r²SCAN + spin-orbit coupling gives tetragonal ThSiSe (I4/mmm) (remark: The undoped crystal's own electrons and holes change the coefficient by 10 μV/K or more up to 10²⁰ per cm³ at 300 K, up to 10²¹ at 600 K and up to 10²¹ at 900 K, and the second set's often at heavier doping and lower temperature too. Those values hang on the overlap, and on giving electrons and holes the same relaxation time. r2SCAN can close a real gap. HSE06 gives these bands no gap) a ni at 300 K of 2.2e+20 per cm³, a ni at 600 K of 3e+20 per cm³ and a ni at 900 K of 4.2e+20 per cm³. r²SCAN + spin-orbit coupling predicts that orthorhombic ZrTi2N4 (Cmcm) (remark: The undoped crystal's own electrons and holes change the coefficient by 10 μV/K or more up to 10²¹ per cm³ at 300 K, up to 10²¹ at 600 K and up to 10²¹ at 900 K, and the second set's often at heavier doping and lower temperature too. Those values hang on the overlap, and on giving electrons and holes the same relaxation time. r2SCAN can close a real gap. HSE06 gives these bands no gap) has a ni at 300 K of 4.2e+20 per cm³, a ni at 600 K of 4.5e+20 per cm³ and a ni at 900 K of 5.1e+20 per cm³. HSE06 + spin-orbit coupling predicts that monoclinic TeSe4 (Cc) has a ni at 600 K of 5.5e+15 per cm³ and a ni at 900 K of 3.5e+17 per cm³. HSE06 + spin-orbit coupling gives orthorhombic BaPdS2 (Cmcm) a ni at 600 K of 1.3e+15 per cm³ and a ni at 900 K of 1.2e+17 per cm³. r²SCAN + spin-orbit coupling gives monoclinic Ba2Sb2O2Se3 (C2/m) (remark: The undoped crystal's own electrons and holes change the coefficient by 10 μV/K or more up to 10¹⁸ per cm³ at 900 K, and the second set's often at heavier doping and lower temperature too. Those values hang on the gap, and on giving electrons and holes the same relaxation time. r2SCAN usually makes a gap too narrow. HSE06 gives these bands a gap of 1.39 eV) a ni at 600 K of 2e+15 per cm³ and a ni at 900 K of 1.4e+17 per cm³. r²SCAN+U + spin-orbit coupling gives Ni2Sc2O7 (Fd-3m) (remark: The undoped crystal's own electrons and holes change the coefficient by 10 μV/K or more up to 10¹⁹ per cm³ at 900 K, and the second set's often at heavier doping and lower temperature too. Those values hang on the gap, and on giving electrons and holes the same relaxation time. HSE06 gives these bands a gap of 1.99 eV) a ni at 600 K of 2.2e+16 per cm³ and a ni at 900 K of 1.2e+18 per cm³. r²SCAN + spin-orbit coupling predicts that monoclinic Ag2HgGeS4 (Pc) (remark: The undoped crystal's own electrons and holes change the coefficient by 10 μV/K or more up to 10¹⁹ per cm³ at 900 K, and the second set's often at heavier doping and lower temperature too. Those values hang on the gap, and on giving electrons and holes the same relaxation time. r2SCAN usually makes a gap too narrow. HSE06 gives these bands a gap of 1.54 eV) has a ni at 600 K of 6.9e+15 per cm³ and a ni at 900 K of 2.4e+17 per cm³. r²SCAN + spin-orbit coupling gives monoclinic BaSrBi2O6 (P21) (remark: The undoped crystal's own electrons and holes change the coefficient by 10 μV/K or more up to 10¹⁸ per cm³ at 600 K and up to 10¹⁹ at 900 K, and the second set's often at heavier doping and lower temperature too. Those values, of which some even have their sign reversed, hang on the gap, and on giving electrons and holes the same relaxation time. r2SCAN usually makes a gap too narrow. HSE06 gives these bands a gap of 1.00 eV) a ni at 600 K of 3.1e+17 per cm³ and a ni at 900 K of 4e+18 per cm³. HSE06 + spin-orbit coupling gives Cu2ZnSnSe3S (P1) a ni at 600 K of 3.7e+15 per cm³ and a ni at 900 K of 1.4e+17 per cm³. HSE06 + spin-orbit coupling gives trigonal CdZnSeS (P3m1) a ni at 900 K of 1.8e+15 per cm³. r²SCAN + spin-orbit coupling gives trigonal Bi2Te3 (P-3m1) (remark: The undoped crystal's own electrons and holes change the coefficient by 10 μV/K or more up to 10¹⁹ per cm³ at 300 K, up to 10²⁰ at 600 K and up to 10²⁰ at 900 K, and the second set's often at heavier doping and lower temperature too. Those values, of which some even have their sign reversed, hang on the gap, and on giving electrons and holes the same relaxation time. r2SCAN usually makes a gap too narrow. HSE06 gives these bands a gap of 0.11 eV) a ni at 300 K of 1.6e+18 per cm³, a ni at 600 K of 1.3e+19 per cm³ and a ni at 900 K of 3.6e+19 per cm³. r²SCAN + spin-orbit coupling gives monoclinic Ba6BiP3 (P21/m) (remark: The undoped crystal's own electrons and holes change the coefficient by 10 μV/K or more up to 10¹⁸ per cm³ at 600 K and up to 10¹⁹ at 900 K, and the second set's often at heavier doping and lower temperature too. Those values hang on the gap, and on giving electrons and holes the same relaxation time. r2SCAN usually makes a gap too narrow. HSE06 gives these bands a gap of 0.78 eV) a ni at 300 K of 3.9e+14 per cm³, a ni at 600 K of 4.1e+17 per cm³ and a ni at 900 K of 5.7e+18 per cm³. HSE06 + spin-orbit coupling predicts that tetragonal AgGaSnTe4 (I-4) has a ni at 600 K of 1.8e+15 per cm³ and a ni at 900 K of 1e+17 per cm³. HSE06 + spin-orbit coupling predicts that SrCaAs2 (P-62m) has a ni at 300 K of 3.3e+14 per cm³, a ni at 600 K of 2.6e+17 per cm³ and a ni at 900 K of 3.2e+18 per cm³. r²SCAN + spin-orbit coupling gives half-Heusler ScAuSn (remark: The undoped crystal's own electrons and holes change the coefficient by 10 μV/K or more up to 10¹⁹ per cm³ at 300 K, up to 10²⁰ at 600 K and up to 10²⁰ at 900 K, and the second set's often at heavier doping and lower temperature too. Those values, of which some even have their sign reversed, hang on the gap, and on giving electrons and holes the same relaxation time. r2SCAN usually makes a gap too narrow. HSE06 gives these bands a gap of 0.17 eV) a ni at 300 K of 5.6e+18 per cm³, a ni at 600 K of 3.6e+19 per cm³ and a ni at 900 K of 8.8e+19 per cm³. r²SCAN + spin-orbit coupling gives hexagonal ordered W0.875Mo0.125Se2 (P-6m2) (remark: The undoped crystal's own electrons and holes change the coefficient by 10 μV/K or more up to 10¹⁸ per cm³ at 900 K, and the second set's often at heavier doping and lower temperature too. Those values hang on the gap, and on giving electrons and holes the same relaxation time. r2SCAN usually makes a gap too narrow. HSE06 gives these bands a gap of 1.40 eV) a ni at 600 K of 4.2e+15 per cm³ and a ni at 900 K of 2.6e+17 per cm³. HSE06 + spin-orbit coupling predicts that c-Zr3N4 has a ni at 900 K of 6.5e+15 per cm³. r²SCAN + spin-orbit coupling predicts that tetragonal CuGa2AsTe2 (I-4m2) (remark: The undoped crystal's own electrons and holes change the coefficient by 10 μV/K or more up to 10¹⁹ per cm³ at 600 K and up to 10¹⁹ at 900 K, and the second set's often at heavier doping and lower temperature too. Those values, of which some even have their sign reversed, hang on the gap, and on giving electrons and holes the same relaxation time. r2SCAN usually makes a gap too narrow. HSE06 gives these bands a gap of 0.77 eV) has a ni at 300 K of 5.2e+15 per cm³, a ni at 600 K of 5.4e+17 per cm³ and a ni at 900 K of 4.5e+18 per cm³. r²SCAN + spin-orbit coupling gives orthorhombic K2PdAs2 (Cmcm) (remark: The undoped crystal's own electrons and holes change the coefficient by 10 μV/K or more up to 10¹⁸ per cm³ at 600 K and up to 10¹⁹ at 900 K, and the second set's often at heavier doping and lower temperature too. Those values hang on the gap, and on giving electrons and holes the same relaxation time. r2SCAN usually makes a gap too narrow. HSE06 gives these bands a gap of 1.53 eV) a ni at 600 K of 1.5e+17 per cm³ and a ni at 900 K of 3.7e+18 per cm³. r²SCAN + spin-orbit coupling gives triclinic ScPSe2S2 (P-1) a ni at 900 K of 1.8e+16 per cm³. HSE06 + spin-orbit coupling gives LiBaAs (P-6m2) a ni at 600 K of 1.9e+14 per cm³ and a ni at 900 K of 2.9e+16 per cm³. r²SCAN + spin-orbit coupling predicts that P-AuBr has a ni at 900 K of 3.9e+15 per cm³. r²SCAN + spin-orbit coupling gives monoclinic CuGeSiP3 (Cm) (remark: The undoped crystal's own electrons and holes change the coefficient by 10 μV/K or more up to 10²⁰ per cm³ at 300 K, up to 10²⁰ at 600 K and up to 10²⁰ at 900 K, and the second set's often at heavier doping and lower temperature too. Those values, of which some even have their sign reversed, hang on the overlap, and on giving electrons and holes the same relaxation time. r2SCAN can close a real gap. HSE06 gives these bands a gap of 0.37 eV) a ni at 300 K of 3.9e+19 per cm³, a ni at 600 K of 8.1e+19 per cm³ and a ni at 900 K of 1.4e+20 per cm³. HSE06 + spin-orbit coupling gives cubic Ca3PN (Pm-3m) a ni at 900 K of 2.6e+15 per cm³.